## Pb2MgLiCs5 in I-4m2
r²SCAN results
ΔHf: -0.14 eV per atom

## CuCoCe in Cmcm
r²SCAN results
ΔHf: -0.02 eV per atom

## KGeTaS5 in P-1
r2SCAN+rVV10 results
ΔHf: -0.99 eV per atom

## ReO3Cl in Immm
r2SCAN+rVV10 results
ΔHf: -1.42 eV per atom

## MoNbLaKO6 in C2/m
r²SCAN results
ΔHf: -2.82 eV per atom

## GaMn6LuGe5 in P-6m2
r²SCAN results
ΔHf: -0.28 eV per atom

## Sb2OCl8 in P1
r2SCAN+D4 results
ΔHf: -0.94 eV per atom

## chalcopyrite CuGaS2 in I-42d
GGA-PBE results
ΔHf: -0.59 eV per atom

## Os4Cr2EuSi2 in I4/mmm
r²SCAN results
ΔHf: -0.27 eV per atom

## SnMnO2 in Cc
r2SCAN+U results
ΔHf: -1.51 eV per atom

## CaAlO4B in P-6
r²SCAN results
ΔHf: -3.09 eV per atom

## MgAl2H8 in C2
vdW-DF-cx results
ΔHf: -0.01 eV per atom
observed: MgAl2H8 (P-3m1): formation enthalpy -23.1 kcal/mol, or -0.0911 eV/atom